[transition-state theory on optB88-vdW//r2SCAN+rVV10] a-SiO2 slab with 4.1 surface OH per nm², reaction [C6H4N3]* + Ru(tmm)(CO)3 → [C6H4N3]Ru(tmm)(CO)2* + CO (Ru(tmm)(CO)3 = tricarbonyl(trimethylenemethane)ruthenium) at a full inhibitor layer of benzotriazole (bound by benzotriazole + OH* → C6H4N3* + H2O; 2.1 per nm²), surface cell area 1.45 nm², p = 10 Pa (remark: not checked against measurements; from a constrained structure, not a true saddle; one patch of a glass that a learned potential made; the slab has a lower form; the true top may be higher; with estimated vibrations): activation energy for reaction out of the adsorbed state from the Arrhenius equation at 250 °C = 1.14 eV, log10 of the first-order rate constant for reaction of the adsorbed species, in s⁻¹, at 250 °C = 0.9, log10 of the reaction probability per surface collision at 250 °C = -7.6
[transition-state theory on ωB97M-V//r2SCAN+rVV10] amorphous Al2O3 with 7.2 OH per nm², reaction Mo(CO)6 → Mo(CO)5* + CO at a full inhibitor layer of 1,2,4-triazole (bound by triazole + OH* → C2H2N3* + H2O; 2.7 per nm²), 1.11 nm² cell, gas at 10 Pa (remark: not checked against measurements; one patch of a glass that a learned potential made; the slab has a lower form; with estimated vibrations): activation energy for reaction out of the adsorbed state from the Arrhenius equation at 250 °C = 1.58 eV, log10 of the first-order rate constant for reaction of the adsorbed species, in s⁻¹, at 250 °C = -3.3, common logarithm of the rate coefficient for the reverse process (per second) at 250 °C = 6.7, log10 of the reaction probability per surface collision at 250 °C = -12.4
[transition-state theory on r2SCAN+rVV10] clean W(110), reaction Hf(NMe2)4 → C8H23HfN4* + H* (by C-H scission; Hf(NMe2)4 = tetrakis(dimethylamido)hafnium), surface cell area 1.13 nm², p = 10 Pa (remark: this method missed its lab check on sticking probabilities): activation energy for reaction out of the adsorbed state from the Arrhenius equation at 250 °C = 0.29 eV, base-10 logarithm of the Arrhenius A factor for reaction from the adsorbed precursor state in s⁻¹ at 250 °C = 13.2, log10 of the first-order rate constant for reaction of the adsorbed species, in s⁻¹, at 250 °C = 10.5, common logarithm of the rate coefficient for the reverse process (per second) at 250 °C = 0.5, log10 of the reaction probability per surface collision at 250 °C = 0.0
[transition-state theory on rev-vdW-DF2//r2SCAN+rVV10] amorphous Si3N4 with 4.3 NH2 and 4.3 NH per nm², reaction C5H9O2* + H2O → tBuCOOH + OH* at a full inhibitor layer of pivalic acid (bound by tBuCOOH + NH2* → C5H9O2* + NH3; 3.4 per nm²), 1.16 nm² cell, gas at 10 Pa (remark: r2SCAN+rVV10 missed its lab check on layers' densities and losses; a higher saddle may lie on the way; its edge-sharing tetrahedra may be unusually reactive; one patch of a glass that a learned potential made; the slab has a lower form): activation energy for reaction out of the adsorbed state from the Arrhenius equation at 250 °C = 0.89 eV, log10 of the first-order rate constant for reaction of the adsorbed species, in s⁻¹, at 250 °C = 2.7, common logarithm of the rate coefficient for the reverse process (per second) at 250 °C = -3.2, log10 of the reaction probability per surface collision at 250 °C = -11.3
[transition-state theory on r2SCAN+rVV10] clean Ru(0001), reaction [C4H8S]H* + RuO4 → [C4H8S]ORuO2(OH)* at a full inhibitor layer of butanethiol (bound by BuSH → C4H9S* + ½ H2; 5.7 per nm²), surface cell area 1.57 nm², p = 10 Pa (remark: not checked against measurements; each molecule is taken to wait as the bound ion; the adsorbed precursor is ionized, so this holds only at about one per cell; with estimated vibrations): activation energy for reaction out of the adsorbed state from the Arrhenius equation at 250 °C = 1.34 eV, base-10 logarithm of the Arrhenius A factor for reaction from the adsorbed precursor state in s⁻¹ at 250 °C = 11.4, log10 of the first-order rate constant for reaction of the adsorbed species, in s⁻¹, at 250 °C = -1.5
[transition-state theory on optB88-vdW//r2SCAN+rVV10] bare Mo(110), reaction Hf(MeCp)2Me(OMe) → Hf(MeCp)2Me* + OMe* (Hf(MeCp)2Me(OMe) = methoxo(methyl)bis(methylcyclopentadienyl)hafnium), 1.12 nm² cell, gas at 10 Pa (remark: r2SCAN+rVV10 missed its lab check on sticking probabilities; a higher saddle may lie on the way; crowded by its periodic images; the adsorbed molecule has a nearly broken bond): activation energy for reaction out of the adsorbed state from the Arrhenius equation at 250 °C = 0.67 eV, log10 of the first-order rate constant for reaction of the adsorbed species, in s⁻¹, at 250 °C = 6.0, log10(forward TOF / s⁻¹) at 250 °C, without the back reaction = 4.1
[transition-state theory on optB88-vdW//r2SCAN+rVV10] clean (100)-oriented TiN surface, reaction HfCl4 → HfCl3* + Cl* at a full inhibitor layer of pyridine (bound by pyridine → C5H4N* + ½ H2; 4.5 per nm²), surface cell area 1.78 nm², p = 10 Pa (remark: not checked against measurements; from a constrained structure, not a true saddle; other bonds change too; the inhibitors move aside, over an unknown barrier; the top may be a constrained point on the way into the layer; with estimated vibrations): activation energy for reaction out of the adsorbed state from the Arrhenius equation at 250 °C = 1.93 eV, log10 of the first-order rate constant for reaction of the adsorbed species, in s⁻¹, at 250 °C = -5.6, common logarithm of the rate coefficient for the reverse process (per second) at 250 °C = 1.6, log10(forward TOF / s⁻¹) at 250 °C, without the back reaction = -14.1
[transition-state theory on rev-vdW-DF2//r2SCAN+rVV10] native oxide of molybdenum, modeled as amorphous MoO3 with 4.1 OH per nm², reaction O-H* + Hf(NMe2)4 → O-Hf(NMe2)3* + HNMe2 (Hf(NMe2)4 = tetrakis(dimethylamido)hafnium) at a full inhibitor layer of aniline (bound by aniline + OH* → C6H6N* + H2O; 2.7 per nm²), less one molecule per cell,, surface cell area 1.46 nm², p = 10 Pa (remark: not checked against measurements; from a constrained structure, not a true saddle; one patch of a glass that a learned potential made; the true top may be higher; with estimated vibrations): activation energy for reaction out of the adsorbed state from the Arrhenius equation at 250 °C = 0.39 eV, log10 of the first-order rate constant for reaction of the adsorbed species, in s⁻¹, at 250 °C = 9.3, common logarithm of the rate coefficient for the reverse process (per second) at 250 °C = -0.4, log10 of the reaction probability per surface collision at 250 °C = 0.0
[transition-state theory on rev-vdW-DF2//r2SCAN+rVV10] a-HfO2 slab with 6.7 surface OH per nm², reaction [CH3O3S]* + HfCp(NMe2)3 → NMe2* + [CH3O3S]Hf(C5H5)(NMe2)2* (HfCp(NMe2)3 = (cyclopentadienyl)tris(dimethylamido)hafnium) at a full inhibitor layer of methanesulfonic acid (bound by MeSO3H + OH* → CH3SO3* + H2O; 4.2 per nm²), surface cell area 1.19 nm², p = 10 Pa (remark: not checked against measurements; from a constrained structure, not a true saddle; one patch of a glass that a learned potential made; with estimated vibrations): activation energy for reaction out of the adsorbed state from the Arrhenius equation at 250 °C = 2.01 eV, log10 of the first-order rate constant for reaction of the adsorbed species, in s⁻¹, at 250 °C = -11.3, log10(forward TOF / s⁻¹) at 250 °C, without the back reaction = -20.9
[transition-state theory on optB88-vdW//r2SCAN+rVV10] amorphous WO3, OH coverage 4.1 nm⁻² (native WOx model), reaction O-H* + Ru(tmm)(CO)3 → O-Ru(CO)3(tmm·H)* (Ru(tmm)(CO)3 = tricarbonyl(trimethylenemethane)ruthenium) at a full inhibitor layer of butylphosphonic acid (bound by BuPO3H2 + OH* → PC4H10O3* + H2O; 1.4 per nm²), less one molecule per cell,, surface cell area 1.46 nm², p = 10 Pa (remark: not checked against measurements; from a constrained structure, not a true saddle; one patch of a glass that a learned potential made; with estimated vibrations): activation energy for reaction out of the adsorbed state from the Arrhenius equation at 250 °C = 0.56 eV, log10 of the first-order rate constant for reaction of the adsorbed species, in s⁻¹, at 250 °C = 7.6, common logarithm of the rate coefficient for the reverse process (per second) at 250 °C = 2.1, log10(forward TOF / s⁻¹) at 250 °C, without the back reaction = 1.9
[transition-state theory on optB88-vdW//r2SCAN+rVV10] hydroxylated monoclinic ZrO2(-111) with 4.5 bridging OH nm⁻², reaction O-[C3H9Si]* + MoCl5 → O-MoCl4* + [C3H9Si]Cl at a full inhibitor layer of (dimethylamino)trimethylsilane (bound by SiMe3(NMe2) + H* → SiC3H9* + C2H7N; 3.0 per nm²), surface cell area 1.33 nm², p = 10 Pa (remark: not checked against measurements; a higher saddle may lie on the way; a surface atom is drawn up, over an unknown barrier; an unconfirmed saddle; other bonds change too; with estimated vibrations): activation energy for reaction out of the adsorbed state from the Arrhenius equation at 400 °C = 0.64 eV, log10 of the first-order rate constant for reaction of the adsorbed species, in s⁻¹, at 400 °C = 7.2, common logarithm of the rate coefficient for the reverse process (per second) at 400 °C = 0.9, log10 of the reaction probability per surface collision at 400 °C = -6.3
[transition-state theory on ωB97M-V//r2SCAN+rVV10] a-TiO2 slab with 4.1 surface OH per nm², reaction O-H* + MoO2Cl2 → O-MoO2Cl* + HCl, surface cell area 1.46 nm², p = 10 Pa (remark: r2SCAN+rVV10 missed its lab check on sticking probabilities; a higher saddle may lie on the way; one patch of a glass that a learned potential made): activation energy for reaction out of the adsorbed state from the Arrhenius equation at 250 °C = 0.40 eV, log10 of the first-order rate constant for reaction of the adsorbed species, in s⁻¹, at 250 °C = 9.6, common logarithm of the rate coefficient for the reverse process (per second) at 250 °C = 9.6, log10 of the reaction probability per surface collision at 250 °C = 0.0